Computed values

HSE06 + SOC predicts that mobile holes (h⁺) in orthorhombic AlBa$_3$Sb$_3$ [Cmce, No. 64] has a thermopower at 900 K for a doping level of 1e+18 cm⁻³ of 335 uV/K, a thermopower at 900 K for a doping level of 1e+19 cm⁻³ of 455 uV/K, a thermopower at 900 K for a doping level of 1e+20 cm⁻³ of 269 uV/K and a thermopower at 900 K for a doping level of 1e+21 cm⁻³ of 95 uV/K.
r2SCAN predicts that the Nb 3d XPS peak of trigonal Nb$_2$C [P$\bar{3}$m1, No. 164] (reference: niobium, in space group 229) has a binding energy below the Fermi energy of 203.25 eV, a core-level ΔE$_b$ of 0.95 eV, an initial-state shift of 0.80 eV and a screening correction to the initial-state core-level shift of 0.15 eV.
HSE06 + SOC predicts that mobile holes (h⁺) in rhombohedral GaTe [R3m, No. 160] has a thermopower at 600 K for a doping level of 1e+18 cm⁻³ of 448 uV/K, a thermopower at 600 K for a doping level of 1e+19 cm⁻³ of 256 uV/K and a thermopower at 600 K for a doping level of 1e+20 cm⁻³ of 101 uV/K.
r²SCAN + SOC gives n-type carriers in monoclinic NbLaO$_4$ [P2/c, No. 13] a (S²σ/τ)_max at T = 300 K of 10 ×10¹⁰ W/(m K² s), a (S²σ/τ)_max at T = 600 K of 20 ×10¹⁰ W/(m K² s) and a (S²σ/τ)_max at T = 900 K of 25 ×10¹⁰ W/(m K² s).
r²SCAN+rVV10 predicts that CaIn2As2 [R-3m] (remark: without LO-TO splitting) has a top zone-centre optical mode of 216 cm^-1.
r²SCAN+rVV10 and r²SCAN gives orthorhombic HgSrGeSe$_4$ [Ama2, No. 40] an elastic stiffness C44 of 25.2 GPa, an elastic stiffness C55 of 16.6 GPa and an elastic stiffness C66 of 12.0 GPa.
r2SCAN gives tetragonal BeZnO$_2$ [I$\bar{4}$2d, No. 122] a c$_v$ at 298 K of 0.617 J/g·K.
r2SCAN predicts that tetragonal SnMoNb$_2$ [P4$_2$/mmc, No. 131] has a T$_c$ assuming an effective Coulomb repulsion μ* of 0.10 of 5.0 K and a T$_c$ assuming an effective Coulomb repulsion μ* of 0.16 of 2.2 K.
r²SCAN+rVV10 predicts that Rb3Cd2Cl7 [I4/mmm] has a Cd–Cl nearest-neighbor distance of 2.56 Å and a Rb–Cl nearest-neighbor distance of 3.22 Å.
r²SCAN + SOC predicts that ordered Ba0.5Sr0.5AgSeF [P4mm] has an intrinsic conductivity per unit relaxation time (σ/τ) at T = 900 K of 0.00041 ×10¹⁸ per Ω m s.
HSE06 predicts that TlCrO3 [Pnma] has a high-frequency dielectric constant of 6.18, a refractive index n of 2.49, an optical birefringence of 0.069, a reflectance in the transparent region below the gap of 0.182 and an α$_e$ of 8.38 Å³ per formula unit.
r²SCAN + SOC gives n-type carriers in tetragonal Sr$_2$Ba$_2$P$_2$O [I4/mmm, No. 139] (remark: The undoped crystal's own electrons and holes change the coefficient by 10 μV/K or more up to 10¹⁸ per cm³ at 900 K, and the second set's often at heavier doping and lower temperature too. Those values hang on the gap, and on giving electrons and holes the same relaxation time. r2SCAN usually makes a gap too narrow. HSE06 gives these bands a gap of 1.19 eV) a thermopower at 600 K for a doping level of 1e+18 cm⁻³ of -451 uV/K, a thermopower at 600 K for a doping level of 1e+19 cm⁻³ of -258 uV/K and a thermopower at 600 K for a doping level of 1e+20 cm⁻³ of -101 uV/K.
r2SCAN gives antifluorite Na$_2$O a frequency of the strongest IR mode of 298 cm^-1, an integrated intensity of the strongest infrared absorption band of 794 km/mol, a total intensity of the IR-active modes of 794 km/mol and a highest infrared-active longitudinal optical mode frequency of 449 cm^-1.
r2SCAN gives orthorhombic Cu$_3$Sr$_2$O$_5$ [Cmmm, No. 65] (calculated at 600 K) a phononic part of the thermal conductivity for heat flow along the crystallographic a axis of 5.0 W/mK, a b-axis lattice thermal conductivity of 3.5 W/mK and a κ$_L$,c of 2.0 W/mK.
r2SCAN predicts that tetragonal Bi$_4$Ni$_4$Zr$_3$ [I$\bar{4}$2m, No. 121] has a one-dimensional rms displacement of Zr atoms at 298 K of 0.068 Å, a one-dimensional rms displacement of Ni atoms at 298 K of 0.076 Å and a one-dimensional rms displacement of Bi atoms at 298 K of 0.074 Å.
r2SCAN gives trigonal GaInTeO$_6$ [P$\bar{3}$1c, No. 163] (calculated at 300 K) a median mean free path of heat-carrying phonons of 69 nm, a median v$_g$ (heat carriers) of 3.3 km s⁻¹ and a median lifetime of the phonons responsible for heat conduction of 19 ps.